Calculated properties

gaseous PO, name: phosphorus monoxide
functional: binary-encounter-Bethe (BEB) theory on G0W0 levels//ωB97X-D3(BJ)
remark: not checked against measurements
energy of the electron-impact ionisation cross-section maximum: 76 eV

the reaction MoOCl4* → MoCl4* + O* on Mo(321) precovered with 5.4 Si per nm², 1.11 nm² cell
functional: harmonic transition-state theory on optB88-vdW//rev-vdW-DF2
remark: the same calculation in rev-vdW-DF2 missed its lab check on clean surfaces' barriers; it may split as it lands; the barrier may be too high, as the path starts above the reactants' lowest state; may be too fast, as any rise to the separated fragments isn't counted; further bonds break past the saddle
decadic logarithm of the forward rate coefficient in s⁻¹ at 200 °C: 7.2
decadic logarithm of the forward rate coefficient in s⁻¹ at 300 °C: 8.2
decadic logarithm of the forward rate coefficient in s⁻¹ at 400 °C: 8.9

otherwise H-covered Si(111), band of the rock of SiH3 bonded to Si (2 modes per cell) at the reacting site after the step Si2H6(g) → Si2H5* + H* (at two neighbouring top atoms (bare Si and bare Si)), 1.2 nm² cell
functional: r2SCAN+rVV10
remark: the product may have lower forms
harmonic band position averaged over modes with intensities as weights: 509 cm-1
harmonic frequency of the deuterated isotopologue (D replacing H): 415 cm-1

protonolysis reaction Rh(OH)2Cl(g) + H2O(g) → Rh(OH)3(g) + HCl(g)
functional: r2SCAN-D4//ωB97X-D3(BJ)
remark: the same calculation in ωB97M-V missed its lab check on activation energies; the saddle lies below the separated products
enthalpic barrier at 298 K from infinitely separated reactants along the singlet reaction path: 37.8 kJ/mol

the gas-phase protolysis W(CH3)5Cl + HCl → W(CH3)4Cl2 + CH4
functional: transition-state theory with Eckart tunneling on ωB97M-V//ωB97X-D3(BJ)
remark: this method missed its lab check on rates
log10 of the bimolecular rate constant in cm³/(molecule·s) at 100 °C (high-pressure limit): -20.7
log10 of the bimolecular rate constant in cm³/(molecule·s) at 200 °C (high-pressure limit): -19.4
log10 of the bimolecular rate constant in cm³/(molecule·s) at 300 °C (high-pressure limit): -18.5
log10 of the bimolecular rate constant in cm³/(molecule·s) at 400 °C (high-pressure limit): -17.8

amorphous In-Ga-Zn oxide (In:Ga:Zn = 3:1:2), Ga atom (with a share of the trapped electrons; neighbours O at 1.90, 1.91 and 1.92 Å; nearest metal In at 2.63 Å; 1.53 Å from the defect) at an O vacancy with one H 2.8 Å away (charge -1; as H on metal; the missing O was bonded to 1 In, 1 Ga and 2 Zn; the metals nearest to the vacant site are Ga at 1.5 Å, In at 1.8 Å, Zn at 2.7 Å, Zn at 2.9 Å and Zn at 3.0 Å)
functional: r²SCAN
remark: not checked against measurements; a learned potential made the glass; it may ionize in a larger cell; metals trap two of the electrons, and in HSE06 such forms are almost never as stable as charge +1; without the cell's charged background, about 0.2 eV higher per unit of positive charge; with the core hole its sign may differ
initial-state Ga 1s core-level binding energy shift relative to the Ga average in the defect-free film: -0.22 eV
Ga 1s binding energy shift in the initial-state approximation, relative to the same atom without the defect: -0.27 eV

cubic CoSi [#198], freestanding (110) thin film (t = 0.62 nm), 12 layers, Si on both surfaces, cut plane 0.58 Å above the next Co/Si layer, 3.7 Cl per nm² as an ordered adlayer on the top surface, 300 K, current in the [001] direction
functional: PBEsol on rescaled r2SCAN geometries
remark: not checked against measurements; functionals differ widely on its moments
G_ball/W: 2.60 G₀/nm
conductance per unit cross-section in the ballistic limit: 0.325 ×10¹⁵ S/m²
area-normalized ballistic conductance relative to bulk: 4.29
conductivity relative to bulk at the same constant relaxation time: 3.95
ratio of majority-spin to total ballistic conductance: 54 %
ballistic conductance ratio G/G_clean (same crystallographic direction): 0.676

Si2Cl6 on chlorinated r-TiO2(110) with terminal and bridging Cl densities of 2.6 and 2.6 nm⁻², non-dissociative adsorption, θ = 0.87 nm⁻²
functional: rev-vdW-DF2//r2SCAN+rVV10
remark: not checked against measurements; depends on the slab's thickness
adsorbate binding energy Eb (more negative = stronger binding): -0.58 eV

bare m-HfO2(-111) surface, surface O atom (bonded to 2 Hf, and to Br of the adsorbate; 0.1 Å above the adsorbate-free surface's top heavy atom) beside reacted Br2 (split into Br (on Hf) and Br (on O)), coverage 0.76 × 10¹⁴ cm⁻²
functional: HSE06 ΔSCF on r2SCAN+rVV10 geometries
remark: its lab check passed, but had no case like this; other products may be lower; less sure, as electrons probably drifted into a level that the hole pulls down
EB(O 1s) (adsorbate-free surface E_vac = 0, calibrated to one experimental line): 537.10 eV
EB(O 1s) − EB(substrate O 1s): 1.61 eV

2L MoSSe (SeMoS–SMoSe, AbA BcB stacking), under -4% biaxial strain, stacking listed bottom to top, anions in uppercase
functional: rev-vdW-DF2
remark: not checked against measurements; sensitive to the choice of valence shells
interlayer separation measured between the facing planes of atoms: 3.042 Å

bare zinc-blende ZnS(110), etch step HCl(g) → Cl (on 1 Zn) + H (on 1 S), with the surface's Zn-S parted (HCl splitting its H-Cl bond, starting over Zn and S), 1.22 nm² cell
functional: rev-vdW-DF2//r2SCAN+rVV10
remark: not checked against measurements; a lower path may exist
activation barrier relative to the adsorbed reactants: 0.63 eV
saddle-point energy relative to the separated-reactant asymptote: 0.10 eV
activation energy of the reverse reaction: 0.27 eV

monoclinic InGaZnO4 [#10], Mn_Ga defect, Ga and Zn ordered in rows, charge -1, spin 5/2, about Cs symmetry, nucleus: O with 1 Mn at 2.08 Å and 3 In at 2.15 to 2.18 Å, 2.08 Å from the atom with the most spin
functional: HSE06
smallest-magnitude principal value of the ¹⁷O hyperfine tensor: -7.14 MHz
¹⁷O A-tensor eigenvalue of intermediate magnitude: -7.23 MHz
¹⁷O principal hyperfine coupling constant (largest in magnitude): -9.56 MHz
core correction A1c to the ¹⁷O Fermi-contact hyperfine coupling: 0.71 MHz

4H polytype of SiC (P6₃mc) with titanium substituted for 2.78% of its carbon atoms (1.3×10²¹ dopants per cm³), dopants: neutral and periodic, site: quasi-cubic, neighbors: 4 Si, lattice: undoped r2SCAN, site symmetry: m, SOC: off
functional: LAK on r2SCAN geometries
remark: not checked against measurements
calculated mean energy of the third-lowest impurity band in the gap (above the valence band edge): 2.02 eV
calculated bottom of the third-lowest impurity band in the gap (above the valence band edge): 1.82 eV
calculated top of the third-lowest impurity band in the gap (above the valence band edge): 2.13 eV
filling of the third-lowest impurity band in the gap: 100 %
share on Ti of the third-lowest impurity band in the gap: 48 %
share on Ti's neighbors of the third-lowest impurity band in the gap: 24 %

(110) face of bare tungsten, ordered monolayer of the carboxylic acid C12H24O3 (R-COOH → RCOO* + ½ H2, R = 11-hydroxyundecyl), molecular coverage 4.04 nm⁻², 2 per periodic cell
functional: BEEF-vdW on rev-vdW-DF2 geometries
remark: this kind of calculation missed its lab check; such changes were mostly too negative; a carboxylate has bent over, and binds through its carbon too
change in work function after coating (Δφ): -1.90 eV

aqueous reaction of HF with SiF3–NHSiH3 (a molecular model of silicon nitride) to cleave the Si–N linkage, extra explicit waters: 4, etchant: 1 M, mechanism: associative
functional: r2SCAN-D4/SMD//B3LYP-D4
remark: this method missed its lab check; ωB97M-V's Si-N barriers are far below those from measured etch rates
free energy of activation ΔG_act (25 °C, max. rise from reactants or any prior minimum): 41.3 kJ/mol
log10 of the reaction rate per bond in 1/s from the Eyring equation at 25 °C with 1 M etchant: 5.6

otherwise clean InP(110), reaction Ga(CH3)2* → GaCH3* + CH3* (decomposition of an adsorbed fragment; the group's CH3 moves to a surface In atom that is bonded to its site, and its Ga atom bonds to a surface P atom that is two bonds from its site) at two bonded surface atoms (In-CH3 and P-Ga(CH3)2), 1.47 nm² cell
functional: r2SCAN+rVV10
C–In distance for the bond formed in the reaction, in the product: 2.17 Å
Ga–P distance for the bond formed in the reaction, in the product: 2.39 Å

β-Si3N4, nearest-neighbor Ge_Si–Si_N pair, charge +2, spin 1/2, on the N site with 3 Si at a mean 1.74 Å, about Cs symmetry, nucleus: Si with 4 N at 1.73 to 1.74 Å, 4.81 Å from the atom with the most spin, mean of 2 alike
functional: DD-PBE0 on HSE06 geometries
spin density integrated over the atom's Voronoi cell: 0.008 electrons

amorphous In-Zn oxide (In:Zn = 1:5), Zn atom (neighbours O at 1.81, 1.90 and 1.94 Å; nearest metal Zn at 2.70 Å; 2.26 Å from the defect) at interstitial H (charge +1; as a hydroxyl; nearest metals Zn at 2.3 Å, Zn at 2.4 Å, Zn at 2.6 Å, Zn at 2.7 Å and Zn at 2.8 Å)
functional: LAK ΔSCF on r2SCAN geometries
remark: not checked against measurements; a learned potential made the glass; includes a lasting rearrangement of the glass; without the cell's charged background, about 0.2 eV higher per unit of positive charge
Zn 2p chemical shift in binding energy, referenced to the average of all Zn sites in the defect-free film: 0.39 eV

GaP (F-43m) with 6.25% of the P atoms replaced by C (1.5×10²¹ cm⁻³), neutral dopants in a periodic supercell, undoped r2SCAN lattice parameters, without SOC
functional: LAK on r2SCAN geometries
remark: not checked against measurements
EV − EF: 0.308 eV
height of the conduction-band minimum (CBM) above the Fermi energy: 2.553 eV

the gas-phase dissociative electron attachment e⁻ + CoCp(PMe3) → Co(PMe3) + Cp⁻
functional: PBE0-D3(BJ)//ωB97X-D3(BJ)
remark: not checked against measurements; a ground state's spin is unsure
thermochemical reaction threshold ΔE(0 K): 2.17 eV

Bi3SbTe6 [R-3m], interstitial W, an ordered alloy
functional: DD-RSH-CAM
remark: a lower state may be missing; a charge may not be stable; this method missed its lab check on levels
no-phonon line energy for hole trapping by the defect in charge state +2: 0.35 eV
lattice relaxation energy for hole capture by the +2 charge state: 0.49 eV
mean energy of the phonons coupled to hole capture by a centre of charge +2: 10 meV
Huang–Rhys factor (lower bound) for hole capture in the +2 charge state: 47.9
classical hole capture barrier (q = +2): 0.01 eV

1T-HfS2 [P-3m1], Ag on Hf's site
functional: r2SCAN+rVV10
remark: the spin is unsure
N_unpaired (q = +1): 0.0
N_unpaired (q = 0): 1
Ag local moment for q = 0 (PAW sphere): 0.15 μB

HfZrO4 [Pc], Sr on Hf's site next to interstitial H, polar orthorhombic phase, Hf and Zr in alternate (001) planes, charge -1, atom: O with 1 H at 0.97 Å, 1 Hf at 2.10 Å, 1 Zr at 2.26 Å and 1 Sr at 2.43 Å, 1.0 Å from the defect
functional: r2SCAN ΔSCF
remark: such values missed their lab check
ΔEB(O 1s) relative to the same site in the perfect lattice: 1.95 eV
O 1s core-level binding energy shift relative to the average over O sites in the perfect crystal: 1.73 eV
initial-state O 1s binding-energy shift with respect to the corresponding site in the pristine crystal: 1.15 eV
screening contribution to the O 1s binding-energy shift with respect to the corresponding site in the pristine crystal: 0.80 eV

Ga7AlAs8 [F-43m], Ti on Al's site, an ordered alloy
functional: G0W0 from r2SCAN + r2SCAN relaxation energies
remark: spin-orbit coupling matters here, and is left out; less sure for a partly filled d or f shell; not converged with the cell's size; not checked against measurements
(0/+) charge transition level above the VBM: 0.84 eV